Computed values

We ran r2SCAN+rVV10 on the etch step (*Si)(*SiF)SiF2 + HF(g) → (*SiF)SiF3 + *SiH (HF breaking the Si-Si back bond; once the site has reacted with 1 F2) on Si(110), with one F on each top Si atom (1.25 nm² cell) and found that its zero-point correction to the activation barrier (from the adsorbed state) is -0.02 eV, its zero-point correction to the transition-state energy (relative to the separated reactants) is 0.04 eV, its zero-point correction to the adsorption energy before reaction is 0.06 eV and its zero-point correction to the reaction energy (from the separated reactants to the product) is 0.03 eV.